Computed values

rev-vdW-DF2 gives the band of the Si-O stretch of O bonded to Hf and Si (mixed with the Hf-O stretch of O bonded to Hf and Si; one mode per cell) at the reacting site before the step Hf-O-H* + InMe3 → Hf-O-InMe2* + CH4 (earlier: HfCl4 binds at O-H and loses Cl as HCl, then H2O replaces the grafted group's Cl with OH, releasing HCl (three times)) on OH-terminated α-cristobalite SiO2(101) with 4.9 single Si-OH groups per nm² (1.6 nm² cell) a mean bond length ⟨r⟩ of the stretching bonds of 1.621 Å.